PET-OMat-S+D3(BJ) (machine-learned potential) predicts that a sheet of InSe2 [C2/m] (1 layer) has an energy of cleavage of 0.4 J/m². r²SCAN+D3(BJ) gives a sheet of HfNb2Te6 [C2/m] (1 layer) an energy of cleavage of 0.3 J/m². r²SCAN+rVV10 gives a sheet of Cu2SnCl6 [R-3] (2 layers) an energy of cleavage of 0.3 J/m². r²SCAN+D3(BJ) predicts that an ultrathin sheet of hafnium titanium telluride HfTiTe4 [P2/m] (2 layers thick) has an energy of cleavage of 0.4 J/m². r²SCAN+D3(BJ)-ATM gives a sheet of HfP2O6F2 [P-3m1] (3 layers) an energy of cleavage of 0.2 J/m². r²SCAN+D3(BJ) gives an ultrathin sheet of niobium vanadium sulfide NbVS5 [P21/m] (2 layers thick) an energy of cleavage of 0.5 J/m². CHGNet 0.3.0+D3(BJ) (machine-learned potential) predicts that an ultrathin sheet of titanium bromide TiBr2 [C2/m] (2 layers thick) has an energy of cleavage of 0.4 J/m². r²SCAN+D3(BJ) predicts that an ultrathin sheet of InBiSb2Te6 [Pm] (layer count 1) has an energy of cleavage of 0.3 J/m². rVV10 gives an ultrathin sheet of hafnium vanadium tin sulfide HfVSnS6 [Cm] (2 layers thick) an energy of cleavage of 0.4 J/m². rVV10 predicts that an ultrathin sheet of iron nickel selenide FeNiSe4 [C2/m] (2 layers thick) has an energy of cleavage of 0.6 J/m². r²SCAN+rVV10 predicts that a sheet of HfS2 [R-3m] (3 layers) has an energy of cleavage of 0.3 J/m². rev-vdW-DF2 gives an ultrathin sheet of cadmium chloride CdCl2 [R-3m] (2 layers thick) an energy of cleavage of 0.2 J/m². r²SCAN+D3(BJ) gives a sheet of PtSSe [Cm] (2 layers) an energy of cleavage of 0.5 J/m². rVV10 predicts that an ultrathin sheet of zirconium tin sulfide ZrSn2S6 [P-31m] (layer count 1) has an energy of cleavage of 0.3 J/m². r²SCAN+rVV10 gives an ultrathin sheet of TlMoOCl4 [C2] (2 layers thick) an energy of cleavage of 0.3 J/m². PET-OMAD-S+D3(BJ) (machine-learned potential) predicts that an ultrathin sheet of hafnium zirconium selenide Hf4ZrSe10 [C2/m] (layer count 1) has an energy of cleavage of 0.7 J/m².